Computed values

Q: What does optB88-vdW//rev-vdW-DF2 give for SiH3Br_ads → SiH3_ads + Br_ads on silicon-terminated tetragonal WSi2(112) (remark: the same calculation in rev-vdW-DF2 missed its lab check)?
A: The activation barrier from the adsorbed reactant is 0.24 eV and the energy of the transition state relative to the gas-phase reactant is -0.21 eV.

Task: estimate the r²SCAN+rVV10//rev-vdW-DF2 result for the reaction SiCl4* → SiCl3* + Cl* on Mo(321) (remark: the same calculation in rev-vdW-DF2 missed its lab check; further bonds break past the saddle).
Answer: activation barrier from the adsorbed reactant 0.10 eV and energy of the transition state relative to the gas-phase reactant -0.79 eV

Task: estimate the optB88-vdW//rev-vdW-DF2 result for the reaction cyclo[C(CH2CH3)(SiI)CHCHCHCH]* → (EtCp)* + SiI* on Ni-terminated δ-Ni2Si(100) (axes b < a < c) (remark: the same calculation in rev-vdW-DF2 missed its lab check; only an estimate, as no saddle converged).
Answer: activation barrier from the adsorbed reactant 0.66 eV

Q: What does r²SCAN+rVV10//rev-vdW-DF2 give for the ligand dissociation step AlH2(Me-amd)(ad) → AlH2(ad) + Me-amd(ad) on the Al/Sc-terminated (111) face of Al3Sc (Me-amd: N,N'-dimethylacetamidinate) (remark: the same calculation in rev-vdW-DF2 missed its lab check; DFT didn't follow the whole path)?
A: The activation barrier from the adsorbed reactant is 0.38 eV and the energy of the transition state relative to the gas-phase reactant is -1.18 eV.

Task: estimate the r²SCAN+rVV10//rev-vdW-DF2 result for the reaction CHCN* → CH* + CN* on Co(0001) (remark: the same calculation in rev-vdW-DF2 missed its lab check).
Answer: activation barrier from the adsorbed reactant 0.80 eV

Task: estimate the optB88-vdW//rev-vdW-DF2 result for the reaction Ir(EtCp)(cod)* → Ir(cyclo[C(CHCH3)CHCHCHCH])(cod)* + H* on Ir(111) precovered with 5.0 O per nm² (1.61 nm² cell, cod: 1,5-cyclooctadiene) (remark: the same calculation in rev-vdW-DF2 missed its lab check on clean surfaces' barriers).
Answer: activation barrier from the adsorbed reactant 1.03 eV and energy of the transition state less that on the clean surface, both relative to the gas 0.14 eV

Task: estimate the RPBE//rev-vdW-DF2 result for the dissociation of adsorbed cyclo[C(CH2CH3)(SiI3)CHCHCHCH] into adsorbed EtCp and SiI3 on the Ru/Si-terminated (110) surface of CsCl-type RuSi (remark: a lower path, on which other bonds change too, may exist; only an estimate, as no saddle converged; the reactant is unbound in this method, so this means little).
Answer: activation barrier from the adsorbed reactant 1.35 eV

Task: estimate the RPBE//rev-vdW-DF2 result for Mo(NH2)F4* → MoF4* + NH2* on the Mo/N-terminated β-Mo2N(001) surface (remark: the program warned about an electronic state).
Answer: activation barrier from the adsorbed reactant 1.06 eV

Q: What does r²SCAN+rVV10//rev-vdW-DF2 give for the reaction Rh(Me-amd)(CO)2* → Rh(Me-amd)(CO)* + CO* on Al/Rh-terminated RhAl(110) (Me-amd: N,N'-dimethylacetamidinate) (remark: the same calculation in rev-vdW-DF2 missed its lab check)?
A: The activation barrier from the adsorbed reactant is 0.53 eV and the energy of the transition state relative to the gas-phase reactant is -2.89 eV.

Task: estimate the optB88-vdW//rev-vdW-DF2 result for bond cleavage in CH3CHCH2* yielding CH3CHCH* + H* on ε-TaN(10-11) terminated by N atoms (remark: the same calculation in rev-vdW-DF2 missed its lab check).
Answer: activation barrier from the adsorbed reactant 0.73 eV and energy of the transition state relative to the gas-phase reactant -1.31 eV

Q: What does rev-vdW-DF2 give for the reaction C2H4* → 2 CH2* on Si-terminated TiSi(210) (axes b < c < a) (remark: this method missed its lab check)?
A: The activation barrier from the adsorbed reactant is 1.08 eV and the energy of the transition state relative to the gas-phase reactant is 0.31 eV.

Task: estimate the RPBE//rev-vdW-DF2 result for *HCHO → *HCO + *H over Rh(111).
Answer: activation barrier from the adsorbed reactant 0.14 eV and energy of the transition state relative to the gas-phase reactant -0.21 eV

Q: What does RPBE//rev-vdW-DF2 give for SiH3SiH2SiH2(ads) → SiH3SiH2(ads) + SiH2(ads) on ZrSi2(021) (Si termination, axis order c < a < b)?
A: The activation barrier from the adsorbed reactant is 0.61 eV.

Q: What does rev-vdW-DF2 give for SiHCH3* → CH3* + SiH* on Ru(0001) (remark: this method missed its lab check; a bond is so stretched that an adsorbate may be little more than its pieces; the barrier may be far too high, as the path may not begin at the reactant's lowest pose)?
A: The activation barrier from the adsorbed reactant is 1.10 eV.

Q: What does rev-vdW-DF2 give for *CH3CO → *CH2CO + *H over Ni(111) (remark: this method missed its lab check)?
A: The activation barrier from the adsorbed reactant is 0.78 eV.

Q: What does RPBE//rev-vdW-DF2 give for *SiClI2 → *SiI2 + *Cl on C54-TiSi2(111) (Si-terminated)?
A: The activation barrier from the adsorbed reactant is 0.21 eV.

Q: What does RPBE//rev-vdW-DF2 give for the decomposition of adsorbed Al(Me-amd)(CH3) to adsorbed Al(Me-amd) and CH3 fragments on the Al/Ir termination of IrAl(110) (Me-amd: N,N'-dimethylacetamidinate)?
A: The activation barrier from the adsorbed reactant is 0.16 eV.

Q: What does r²SCAN+rVV10//rev-vdW-DF2 give for CH2NH* → CH2N* + H* on the Mo/Si-terminated (110) surface of tetragonal MoSi2 (remark: the same calculation in rev-vdW-DF2 missed its lab check)?
A: The activation barrier from the adsorbed reactant is 1.66 eV and the energy of the transition state relative to the gas-phase reactant is -0.73 eV.

Q: What does r²SCAN+rVV10//rev-vdW-DF2 give for Mo(OH)Cl4* → MoOCl4* + H* on the Si-terminated Mo3Si(110) surface (remark: the same calculation in rev-vdW-DF2 missed its lab check)?
A: The activation barrier from the adsorbed reactant is 1.26 eV.

Task: estimate the optB88-vdW//rev-vdW-DF2 result for *NHNH → *NHN + *H over Pt(111) (remark: the same calculation in rev-vdW-DF2 missed its lab check).
Answer: activation barrier from the adsorbed reactant 0.72 eV and energy of the transition state relative to the gas-phase reactant -0.79 eV

Q: What does RPBE//rev-vdW-DF2 give for C2H4(ads) → 2 CH2(ads) on RuAl(100) with Al termination?
A: The activation barrier from the adsorbed reactant is 2.22 eV and the energy of the transition state relative to the gas-phase reactant is 1.72 eV.

Q: What does rev-vdW-DF2 give for the reaction Cu(acac)2* → Cu(CH3C(O)CHC(CH2)O)(acac)* + H* on Al-terminated θ-CuAl2(001) precovered with 5.5 C2H5 per nm² (1.83 nm² cell, acac: acetylacetonate) (remark: this method missed its lab check on clean surfaces' barriers; the surface itself rearranges; it may split as it lands; the layer rearranges into a higher form than its reference, and a lower one may exist)?
A: The activation barrier from the adsorbed reactant is 1.14 eV.

Task: estimate the r²SCAN+rVV10//rev-vdW-DF2 result for dissociation of adsorbed CH2CHCH2 into adsorbed CH2CHCH and an adsorbed H atom on Si-terminated MnP-type RhSi(011) (axes b < a < c) (remark: the same calculation in rev-vdW-DF2 missed its lab check).
Answer: activation barrier from the adsorbed reactant 0.99 eV

Task: estimate the r²SCAN+rVV10//rev-vdW-DF2 result for TiI3* → TiI2* + I* on the Al-terminated Al3Ti(110) surface (remark: the same calculation in rev-vdW-DF2 missed its lab check).
Answer: activation barrier from the adsorbed reactant 0.30 eV

Task: estimate the optB88-vdW//rev-vdW-DF2 result for the reaction SiICH2CHCH2* → CH2CHCH2* + SiI* on Si-terminated PtSi(011) (axes b < a < c) (remark: the same calculation in rev-vdW-DF2 missed its lab check).
Answer: activation barrier from the adsorbed reactant 0.57 eV

Task: estimate the r²SCAN+rVV10//rev-vdW-DF2 result for the reaction Co(iPr-amd)2* → Co(iPr-amd)* + iPr-amd* on Co/Si-terminated CoSi(100) (iPr-amd: N,N'-diisopropylacetamidinate) (remark: the same calculation in rev-vdW-DF2 missed its lab check; the energy of spin polarization is rev-vdW-DF2's; close to its periodic image, so may depend on the cell's size; may be off by tenths of an eV, from the treatment of spin; may be bound too weakly, as this method favours another spin; the barrier may be far too high, as the path may not begin at the reactant's lowest pose; only an estimate, as no saddle converged; the slab's lower magnetic state isn't used).
Answer: activation barrier from the adsorbed reactant 1.55 eV

Q: What does rev-vdW-DF2 give for the reaction WH2(cyclo[CCHCHCHCH])(Cp)* → WH2(Cp)* + cyclo[CCHCHCHCH]* on W(110) (remark: this method missed its lab check)?
A: The activation barrier from the adsorbed reactant is 1.14 eV.

Task: estimate the rev-vdW-DF2 result for cyclo[CCHCHCHCH]_ad → CHCHCHCCH_ad on the (111) surface of Cu (remark: this method missed its lab check).
Answer: activation barrier from the adsorbed reactant 1.76 eV

Q: What does r²SCAN+rVV10//rev-vdW-DF2 give for *SiHCH3 → *CH3 + *SiH on the Si-terminated (10-12) facet of TaSi2 (remark: the same calculation in rev-vdW-DF2 missed its lab check; the surface itself rearranges)?
A: The activation barrier from the adsorbed reactant is 1.37 eV.

Q: What does r²SCAN+rVV10//rev-vdW-DF2 give for *SiH3SiH2 → *SiH3 + *SiH2 on the Si-terminated (110) facet of Mo5Si3 (remark: the same calculation in rev-vdW-DF2 missed its lab check)?
A: The activation barrier from the adsorbed reactant is 0.34 eV.